AlGa3B2N6 (Amm2, no. 38), at 0.5 GPa; HSE06@PBE; calculated smallest direct gap 3.330 eV
SnSiO4 (P21), +3% biaxial strain in the (001) plane; GGA-PBEsol; calculated smallest direct gap 3.113 eV